Calculated properties

ordered TlI₀.₅Br₀.₅ (P6₃/mmc, hexagonal) | r2SCAN+rVV10 | enthalpy of formation: -0.81 eV atom⁻¹
K₄Si₃B₃O₁₂Cl (P-43n, cubic) | r2SCAN+rVV10 | enthalpy of formation: -2.65 eV atom⁻¹
InSb₂Se₄Br (P3m1, trigonal) | r2SCAN+rVV10 | enthalpy of formation: -0.48 eV atom⁻¹
Cs4TeS5 (Pmn21) | r2SCAN+rVV10 | enthalpy of formation: -1.03 eV atom⁻¹
GeTe (germanium telluride) (R-3m, rhombohedral), spin polarisation off | r2SCAN+rVV10 | enthalpy of formation: -0.07 eV atom⁻¹ [experiment: GeTe (R3m): formation enthalpy -32.64 kJ/mol (298 K)]
Zr₂PdH₂ (I4/mmm, tetragonal) | r2SCAN meta-GGA | enthalpy of formation: -0.59 eV atom⁻¹
BaPdBi (P2₁3, cubic) | r2SCAN meta-GGA | enthalpy of formation: -0.79 eV atom⁻¹
BaPb₂P₂ (P-3m1, trigonal) | r2SCAN meta-GGA | enthalpy of formation: -0.63 eV atom⁻¹
Ca₄Ga₃Te (Cmcm, orthorhombic) | r2SCAN meta-GGA | enthalpy of formation: -0.85 eV atom⁻¹
NiZnGe (F-43m, cubic) | r2SCAN meta-GGA | enthalpy of formation: -0.16 eV atom⁻¹
α-LiGaO2 (R-3m) | r2SCAN meta-GGA | enthalpy of formation: -2.16 eV atom⁻¹
BeW2O7 (Pnn2) | DFT (PBE) | enthalpy of formation: -2.20 eV atom⁻¹
SrMg₅As₄ (P2/m, monoclinic) | r2SCAN+rVV10 | enthalpy of formation: -0.93 eV atom⁻¹
BaSb2 (P21/m) | r2SCAN+rVV10 | enthalpy of formation: -0.90 eV atom⁻¹
hollandite titanium dioxide | r2SCAN meta-GGA | enthalpy of formation: -3.26 eV atom⁻¹ [experiment: TiO2 (rutile, P42/mnm): formation enthalpy -218 kcal/mol, or -3.15 eV/atom]
NaCuH₃ (Pm-3m, cubic) | DFT (PBE) | enthalpy of formation: -0.02 eV atom⁻¹